First-principles data

DFT-PBEsol gives the Zr(Ca) defect in CaLa5 (P4/mmm) (1 out of 4) a density of states within about 0.4 eV of the Fermi level of 1.503 states/eV per atom. DFT-HSE06 predicts that the Ti(Cr) defect in dichromium boride (I4/mcm) (1 out of 16) has a density of states within about 0.4 eV of the Fermi level of 0.428 states/eV per atom. r²SCAN+rVV10 gives Ti2NbRu6Al3 (C2/m) a density of states within about 0.4 eV of the Fermi level of 0.670 states/eV per atom. DFT-PBEsol predicts that Nb2V2B3 (C2/m) has a density of states within about 0.4 eV of the Fermi level of 0.468 states/eV per atom, a shear modulus (Hill average) of 121.3 GPa, a Young's modulus (Hill average) of 301.7 GPa, a Poisson's ratio (Hill average) of 0.243, a longitudinal speed of sound in a polycrystal of 7.526 km/s and a transverse speed of sound in a polycrystal of 4.384 km/s.